HSE06 on r²SCAN geometries gives an In atom (bonded to 6 O; 2.60 Å from the defect) at an O vacancy holding two H (charge +2; as one H on metal and a hydroxyl; the missing O was bonded to 2 In, 1 Ga and 1 Zn; nearest metals In at 2.0 Å, Zn at 2.1 Å, Ga at 2.3 Å, In at 2.8 Å and Zn at 3.2 Å) in am-InGaZnO₄ (remark: such values missed their lab check, which had only other elements; a learned potential made the glass) a ¹¹⁵In quadrupole coupling C_Q (eQV_zz/h) of 196 MHz.